Calculated properties

CsTlGeOS2 (C2/m) by r2SCAN+rVV10 -> Ge 4s orbital occupancy per atom 0.9, occupied Ge 4s band center relative to the valence band maximum -8.97 eV, Ge 4p orbital occupancy per atom 1.4, occupied Ge 4p band center relative to the valence band maximum -4.55 eV, O 2p orbital occupancy per atom 5.0, occupied O 2p band center relative to the valence band maximum -3.54 eV
SrMgRh (#62) by r²SCAN -> Rh 4d orbital occupancy per atom 9.1, Rh 4d-band center vs. EF (occupied states) -1.48 eV
YRhIr2B2 (Cmmm) by r²SCAN -> Y 4d orbital occupancy per atom 2.0, Y 4d-band center vs. EF (occupied states) -3.15 eV, Rh 4d orbital occupancy per atom 8.2, Rh 4d-band center vs. EF (occupied states) -3.32 eV, Ir 5d orbital occupancy per atom 7.8, Ir 5d-band center vs. EF (occupied states) -3.71 eV
Pd₅Zn (#155) by r²SCAN -> Pd 4d orbital occupancy per atom 9.4, Pd 4d-band center vs. EF (occupied states) -2.43 eV, Zn 3d orbital occupancy per atom 10, Zn 3d-band center vs. EF (occupied states) -6.85 eV
antifluorite Li₂Te by r²SCAN -> Te 5s orbital occupancy per atom 1.7, occupied Te 5s band center relative to the valence band maximum -9.82 eV, Te 5p orbital occupancy per atom 5.3, occupied Te 5p band center relative to the valence band maximum -1.37 eV
Ca2Ir2In3Ga (Cm) by r²SCAN -> Ga 4s orbital occupancy per atom 1.3, Ga 4s-band center vs. EF (occupied states) -6.45 eV, Ga 4p orbital occupancy per atom 2.3, Ga 4p-band center vs. EF (occupied states) -3.02 eV
Sr₂VMoO₆ (#67) by r2SCAN+U -> V 3d orbital occupancy per atom 3.0, occupied V 3d band center relative to the valence band maximum -3.98 eV, Mo 4d orbital occupancy per atom 3.8, occupied Mo 4d band center relative to the valence band maximum -4.71 eV, O 2p orbital occupancy per atom 5.1, occupied O 2p band center relative to the valence band maximum -4.28 eV
Lu₂Co₃Si₅ (#15) by r²SCAN -> Si 3p orbital occupancy per atom 2.8, Si 3p-band center vs. EF (occupied states) -4.28 eV
C₁₃H₁₃NO₂S (#2) by r2SCAN+rVV10 -> C 2p orbital occupancy per atom 2.7, occupied C 2p band center relative to the valence band maximum -5.60 eV, H 1s orbital occupancy per atom 0.7, occupied H 1s band center relative to the valence band maximum -5.82 eV, O 2p orbital occupancy per atom 4.5, occupied O 2p band center relative to the valence band maximum -4.54 eV
TlNiPaS₃ (#63) by r²SCAN -> Tl 6s orbital occupancy per atom 1.9, occupied Tl 6s band center relative to the valence band maximum -5.16 eV, Tl 6p orbital occupancy per atom 0.8, Ni 3d orbital occupancy per atom 8.8, occupied Ni 3d band center relative to the valence band maximum -1.28 eV, Pa 6d orbital occupancy per atom 2.9
Tl2MgF4 (I4/mmm) by r²SCAN -> Tl 6s orbital occupancy per atom 1.8, occupied Tl 6s band center relative to the valence band maximum -2.25 eV, Tl 6p orbital occupancy per atom 0.5, occupied Tl 6p band center relative to the valence band maximum -3.12 eV, F 2p orbital occupancy per atom 5.7, occupied F 2p band center relative to the valence band maximum -2.71 eV
Sc₆Co₂Te (#71) by r²SCAN -> Sc 3d orbital occupancy per atom 1.9, Sc 3d-band center vs. EF (occupied states) -1.55 eV, Co 3d orbital occupancy per atom 8.0, Co 3d-band center vs. EF (occupied states) -1.99 eV, Te 5s orbital occupancy per atom 1.7, Te 5s-band center vs. EF (occupied states) -13.16 eV
Ba₂BiAlO₆ (#225) by r²SCAN -> Ba 5p orbital occupancy per atom 5.9, occupied Ba 5p band center relative to the valence band maximum -10.12 eV, Bi 6s orbital occupancy per atom 0.9, occupied Bi 6s band center relative to the valence band maximum -9.17 eV, Bi 6p orbital occupancy per atom 1.2, occupied Bi 6p band center relative to the valence band maximum -4.40 eV
KLa4Te5 (Immm) by r2SCAN+rVV10 -> K 3p orbital occupancy per atom 6.0, K 3p-band center vs. EF (occupied states) -14.96 eV, La 5d orbital occupancy per atom 2.1, La 4f orbital occupancy per atom 0.2, La 4f-band center vs. EF (occupied states) -2.20 eV, Te 5s orbital occupancy per atom 1.6
K2Sc2SnS6 (C2/m) by r2SCAN+rVV10 -> S 3p orbital occupancy per atom 4.9, occupied S 3p band center relative to the valence band maximum -1.73 eV
Ca₃In₅Br₁₂ (#189) by r2SCAN+rVV10 -> In 5s orbital occupancy per atom 1.8, In 5s-band center vs. EF (occupied states) -2.72 eV, In 5p orbital occupancy per atom 0.9, Br 4p orbital occupancy per atom 5.5, Br 4p-band center vs. EF (occupied states) -2.72 eV
CaFe2O2(AsO4)2 (C2/m) by r2SCAN+U -> Fe 3d orbital occupancy per atom 5.6, occupied Fe 3d band center relative to the valence band maximum -5.70 eV, As 4s orbital occupancy per atom 0.5, occupied As 4s band center relative to the valence band maximum -8.72 eV, As 4p orbital occupancy per atom 1.2, occupied As 4p band center relative to the valence band maximum -4.87 eV
C₁₆H₁₃N₃S₂ (#4) by r2SCAN+rVV10 -> S 3p orbital occupancy per atom 3.9, occupied S 3p band center relative to the valence band maximum -3.39 eV
C₂H₆TeSBr₄ (#2) by r2SCAN+rVV10 -> S 3p orbital occupancy per atom 4.0, Br 4p orbital occupancy per atom 5.3, occupied Br 4p band center relative to the valence band maximum -1.76 eV
Mg₁₄AlSb (#187) by r²SCAN -> Al 3p orbital occupancy per atom 3.5, Al 3p-band center vs. EF (occupied states) -2.65 eV, Sb 5s orbital occupancy per atom 1.9, Sb 5s-band center vs. EF (occupied states) -9.78 eV, Sb 5p orbital occupancy per atom 4.7, Sb 5p-band center vs. EF (occupied states) -3.46 eV
Zr₄AlGeC₂ (#187) by r²SCAN -> Zr 4d orbital occupancy per atom 2.9, Zr 4d-band center vs. EF (occupied states) -2.56 eV, Al 3p orbital occupancy per atom 2.2, Al 3p-band center vs. EF (occupied states) -1.93 eV, Ge 4s orbital occupancy per atom 1.5, Ge 4s-band center vs. EF (occupied states) -8.56 eV
Fe₃Sn₂ (#62) by r²SCAN -> Fe 3d orbital occupancy per atom 6.8, Fe 3d-band center vs. EF (occupied states) -2.77 eV, Sn 5s orbital occupancy per atom 1.5, Sn 5s-band center vs. EF (occupied states) -8.08 eV, Sn 5p orbital occupancy per atom 3.0, Sn 5p-band center vs. EF (occupied states) -3.67 eV
Mo2CuGa5 (P-4m2) by r²SCAN -> Mo 4d orbital occupancy per atom 5.6, Mo 4d-band center vs. EF (occupied states) -2.23 eV, Cu 3d orbital occupancy per atom 9.7, Cu 3d-band center vs. EF (occupied states) -3.33 eV, Ga 4s orbital occupancy per atom 1.0, Ga 4s-band center vs. EF (occupied states) -7.03 eV
La₂MgMnO₆ (#148) by r2SCAN+U -> La 5d orbital occupancy per atom 1.2, occupied La 5d band center relative to the valence band maximum -2.38 eV, La 4f orbital occupancy per atom 0.2, occupied La 4f band center relative to the valence band maximum -1.51 eV, Mn 3d orbital occupancy per atom 4.8, occupied Mn 3d band center relative to the valence band maximum -3.54 eV